Tl3As2Br9 in #8 was studied in r2SCAN+rVV10, where its computed spin-orbit-corrected direct band-gap energy equals 2.05 eV.
LiI·H2O in #51 was studied in r2SCAN+rVV10, where its computed spin-orbit-corrected direct band-gap energy equals 4.17 eV.